Simulation summary

Q: What does DFT-PBEsol give for Ru substituting for Mo (6-fold site) in HfMoCN [P3] (1 in 9)?
A: The ΔE_sub is 1.95 eV.

Task: estimate the PET-OMat-S (machine-learned potential) result for the Ge_As defect in Al3P2As [P3m1, trigonal] (on 1 of 4 sublattice sites).
Answer: ΔE_sub 1.78 eV

Task: estimate the SevenNet-l3i5 (machine-learned potential) result for the Bi_Te defect in wurtzite magnesium telluride (-0.5% biaxial strain in the (0001) plane, 1/18 doping).
Answer: ΔE_sub 1.75 eV

Q: What does DFT-PBE give for the Bi_Se defect in a sheet of SiSSe (on 1 of 12 sublattice sites) (remark: doubtful)?
A: The ΔE_sub is 2.27 eV.

Task: estimate the DFT-r2SCAN result for the Ge_Sb defect in orthorhombic zinc monoantimonide (on 1 of 16 sublattice sites).
Answer: ΔE_sub 0.79 eV

Task: estimate the DFT-PBE result for Zr substituting for Nb in NbP [I41md] (1 in 18).
Answer: ΔE_sub -0.25 eV

Task: estimate the DFT-PBEsol result for In substituting for Si (next to 3 Mo, 5 Si and 2 W) in W2MoSi6 [Fmmm] (1 in 18).
Answer: ΔE_sub 2.41 eV

Task: estimate the DFT-PBEsol result for the Ga_Zn defect (site 2 of 2) in CdZn2O3 [P21, monoclinic] (on 1 of 8 sublattice sites) (remark: doubtful: it relaxed to a cell whose proportions differ from the given one's by over 8%).
Answer: ΔE_sub -0.81 eV